an asymmetric tilt grain boundary in fcc Rh with tilt axis [111], θ = 38.2° and GB planes (0 1 1̄)/(5̄ 8 3̄) was studied in PBEsol + Landauer transport (remark: the same calculation in r2SCAN missed its lab check; a form of nearly equal energy has another resistance), where its AR equals 0.502 fΩ m², its average electron reflection coefficient, incident from the (0 1 1̄) grain equals 53.8 %, its average electron reflection coefficient, incident from the (5̄ 8 3̄) grain equals 53.4 % and its specific Landauer conductance (per unit area) equals 1.069 ×10¹⁵ S/m². Within r2SCAN + Landauer transport, the Σ65 (970)[001] symmetric tilt grain boundary in bcc W (remark: this method missed its lab check) is found to have an AR of 1.01 fΩ m², an average reflection probability R of 45.2 % and a specific Landauer conductance (per unit area) of 0.4472 ×10¹⁵ S/m². Within PBEsol + spin-orbit coupling + Landauer transport, the Σ9(11 11 1̄)/(1̄1̄1)[11̄0] asymmetric tilt GB in fcc Ir (remark: the same calculation in r2SCAN missed its lab check) is found to have an AR of 0.621 fΩ m², an average electron reflection coefficient, incident from the (11 11 1̄) grain of 55.0 %, an average electron reflection coefficient, incident from the (1̄1̄1) grain of 52.3 % and a specific Landauer conductance (per unit area) of 0.8640 ×10¹⁵ S/m².